formula	case	theory	remark	result
CH2CC* → CHCC* + H*, Al/Cu-terminated η2-CuAl(001), axes b < c < a	-	r²SCAN+rVV10//rev-vdW-DF2	not checked against measurements	reaction energy (each species adsorbed separately) 0.63 eV
fluorinated (111)-oriented bixbyite Y2O3 surface with 3.1 × 10¹⁴ bridging F atoms/cm²	etch step *YF + HF(g) → *YF-F + H (on 1 O), where F is shared with Y and Y (HF splitting its H-F bond), at a site with one Y that starts bonded to O at 2.21, O at 2.27, O at 2.30, O at 2.32, O at 2.34 and F at 2.40 Å, 1.94 nm² cell	RPBE//r²SCAN+rVV10	not checked against measurements	reaction energy (from the separated reactants to the product) -1.02 eV
bare (10-10) surface of AlN	etch step *NH2 + *NH → *N + NH3(g) (NH3 forming from NH2 and a neighbouring NH; once the site has reacted with 3 HBr), 0.93 nm² surface cell	HSE06-D3(BJ)//r²SCAN+rVV10	not checked against measurements; the initial surface may have a lower form	reaction energy (to the separated products) 4.50 eV; reaction energy (to the adsorbed products, before desorption) 2.87 eV
sixfold-coordinated site on the α-AlF3 (01-12) surface	ligand transfer F* + AlCl(CH3)2 → CH3* + AlFCl(CH3), which hands CH3 to a top Al atom (originally bonded to 6 F; already with 2 CH3 in place of as many F), 1.92 nm² surface cell	RPBE//r²SCAN+rVV10	not checked against measurements; other bonds change too	reaction energy (from the separated reactants to the separated products) 0.60 eV; reaction energy (from the separated reactants to the adsorbed products, before desorption) -0.43 eV; desorption energy of the gaseous product 1.03 eV
SiF3N(CH3)2(a) → SiF2N(CH3)2(a) + F(a) on Ti5Si3(0001)-Si/Ti	-	r²SCAN+rVV10//rev-vdW-DF2	not checked against measurements; run without spin, with rev-vdW-DF2's change with spin added; the program warned about an electronic state	reaction energy (each species adsorbed separately) -1.44 eV
the reaction SiI3N(CH3)2* → N(CH3)2* + SiI3* on Si-terminated C49-TiSi2(021) (axes a < c < b)	-	r²SCAN+rVV10//rev-vdW-DF2	not checked against measurements; the surface itself rearranges; an adsorbate has partly split	reaction energy (each species adsorbed separately) -1.43 eV
the reaction SiH3CH3* → CH3* + SiH3* on Si-terminated tetragonal MoSi2(112) precovered with 19.4 Mo per nm²	1.24 nm² cell	r²SCAN+rVV10//rev-vdW-DF2	not checked against measurements; an adsorbed state may be short-lived; it may split as it lands; the surface itself rearranges; the layer rearranges into a lower form than its reference	reaction energy (each species adsorbed separately) -1.51 eV
(000-1)-oriented 4H-SiC in which every outermost carbon atom carries one hydrogen atom	etch step (*Si)CH3 + *Si-H → *Si-*Si + CH4(g) (CH4 leaving, with a neighbour's H; once the site has reacted with 2 H2), 0.98 nm² surface cell	r²SCAN+rVV10	this method missed its lab check on desorption; may include the relief of strain in an etched pit; on the hexagonally stacked one of this polytype's two terraces; other bonds change too	reaction energy (to the separated products) -0.73 eV; desorption energy of the gaseous product 0.16 eV